Cd₂Zn₃S₂Se₃ (Cm, No. 8), neutral S antisite on the Se site (next to 4 Zn), 30-atom simulation cell; DD-r2SCANH; theoretical widest gap near the Fermi level: 2.019 eV; theoretical gap between filled and empty levels: 2.019 eV
Ga3Al5N4P4 (Pm), Hg substituting for Ga (next to 3 N and 1 P), 1 in 6; GAM (remark: doubtful); theoretical widest gap near the Fermi level: 0.673 eV
Sr₂HfSnO₆ (P2₁/c, No. 14); HISS; theoretical widest gap near the Fermi level: 7.012 eV; theoretical gap between filled and empty levels: 7.012 eV
Ag₄TeO₄S (P2₁3, No. 198), I atom occupying a S lattice site, 1 out of 4; r²SCAN; theoretical widest gap near the Fermi level: 0.682 eV; theoretical gap between filled and empty levels: 0.109 eV
berndtite (tin disulfide) (P3̄m1, No. 164); rev-vdW-DF2; theoretical widest gap near the Fermi level: 1.151 eV; theoretical gap between filled and empty levels: 1.151 eV [experiment: band gap = 2.2 eV (2H, indirect)]
HgC₄N₂H₄Br₂ (C2/m, No. 12), neutral N vacancy, 26-atom simulation cell; M05-2X (remark: doubtful); theoretical widest gap near the Fermi level: 4.702 eV
BaH₅O₃Cl (P4/nmm, No. 129), Lu atom occupying a Ba lattice site, 1 out of 4; HSE06+D3(BJ); theoretical widest gap near the Fermi level: 5.498 eV; theoretical gap between filled and empty levels: 0.000 eV
BaSe₂Mo₂O₁₁ (Cmc2₁, No. 36), neutral O vacancy (site 2 of 6), 32-atom simulation cell; LAK; theoretical widest gap near the Fermi level: 2.268 eV; theoretical gap between filled and empty levels: 0.581 eV
Mg₂Sn₃ZnO₆ (Pm, No. 6), neutral Mg vacancy (site 2 of 2), 24-atom simulation cell; DD-r2SCANH; theoretical widest gap near the Fermi level: 1.734 eV; theoretical gap between filled and empty levels: 1.734 eV
Zn₂SnSiAs₄ (I4̄, No. 82), In atom occupying a Zn lattice site (site 1 of 2), 1 out of 8; HSE06; theoretical widest gap near the Fermi level: 1.122 eV; theoretical gap between filled and empty levels: 0.000 eV
Ca₂Mn₂O₂SSe (P1, No. 1), Al atom occupying a Mn lattice site (9-fold site), 1 out of 8; DD-RSH-CAM; theoretical widest gap near the Fermi level: 2.098 eV; theoretical gap between filled and empty levels: 1.085 eV; net spin moment of the cell: 4 μB; largest spin moment on one atom: 4.308 μB
Tl3BO3 (P63/m); HSE06; theoretical widest gap near the Fermi level: 2.113 eV; theoretical gap between filled and empty levels: 2.113 eV
Ga₆N₃P₂As (C222, No. 21), Se atom occupying a P lattice site, 1 out of 4; HSE06; theoretical widest gap near the Fermi level: 1.167 eV; theoretical gap between filled and empty levels: 0.000 eV
RaMn2O3 (C2/m), neutral F interstitial, 36-atom cell; r²SCAN; theoretical widest gap near the Fermi level: 0.902 eV; theoretical gap between filled and empty levels: 0.902 eV
In₂Al₃P₅ (I4̄m2, No. 119), neutral In antisite on the Al site (site 2 of 2), 30-atom simulation cell; HSE06; theoretical widest gap near the Fermi level: 2.124 eV; theoretical gap between filled and empty levels: 2.124 eV
In₃AlPSb₃ (Pmm2, No. 25); HSE06; theoretical widest gap near the Fermi level: 0.678 eV; theoretical gap between filled and empty levels: 0.678 eV